Q: What does r²SCAN+rVV10 give for (cyclopentadienyl)trimethoxohafnium adsorbed on a full inhibitor layer of aniline (bound by aniline → C6H6N* + ½ H2; 2.7 per nm²), less one molecule per cell, on bare W(110) (1.48 nm² cell)?
A: The shortest distance from the molecule's C to the surface's W is 2.39 Å, the shortest distance from the molecule's H to the surface's W is 1.96 Å, the height of the precursor's Hf above the undisturbed layer's top heavy atom is 2.0 Å and the net Bader charge of the adsorbed molecule is -0.70 e.

Task: estimate the r²SCAN+rVV10 result for tricarbonyl(trimethylenemethane)ruthenium adsorbed on bare W-terminated (0001) surface of WC (0.88 nm² cell) (remark: the adsorbed molecule has a nearly broken bond).
Answer: shortest distance from the molecule's C to the surface's W 2.10 Å, shortest distance from the molecule's O to the surface's W 2.22 Å, elongation of the molecule's most stretched Ru-C bond on adsorption 69 % and net Bader charge of the adsorbed molecule -3.02 e